| compound | space group | case | method | remark | mean electron mass [m_e] | observed |
|---|---|---|---|---|---|---|
| B1 lithium fluoride | - | - | revPBE | - | 0.89 | - |
| orthorhombic boron nitride (BN) | #42 | at 4 GPa | rev-vdW-DF2 | - | 0.45 | - |
| half-Heusler GeNiTi | #216 | at 6 GPa | DFT (LDA) | - | 0.85 | - |
| tetragonal N2Sr2Zn | #139 | - | rev-vdW-DF2 | - | 0.32 | - |
| MgHgS2 | P-4m2 | +1% biaxial strain in the (001) plane | DFT-PBE | - | 0.15 | - |
| tetragonal PbS2SeZn2 | #119 | - | DFT-PBEsol | doubtful | 0.55 | - |
| trigonal ordered Sc0.5Ga0.5N | #156 | -2% biaxial strain in the (0001) plane | DFT (r2SCAN) | - | 0.24 | - |
| tetragonal AlAs2B | #115 | - | PBEsol+SOC | doubtful | 0.42 | - |
| wurtzite aluminum nitride | - | - | DFT (LDA) | - | 0.41 | - |
| ZnO | F-43m | +2.4% uniaxial strain along [110] | DFT-PBE | - | 0.11 | unstrained ZnO (wurtzite, P63mc): electron mass 0.28 m_e (isotropic) |
| cubic gallium phosphide | - | +1.6% biaxial strain in the (001) plane | DFT-PBE | - | 0.09 | GaP (F-43m): electron mass 0.25 m_e (n-type, cyclotron mass, B along [100], pulsed-field cyclotron resonance) |
| tetragonal ordered In0.25Al0.75P | #115 | - | DFT (LDA) | doubtful | 0.32 | - |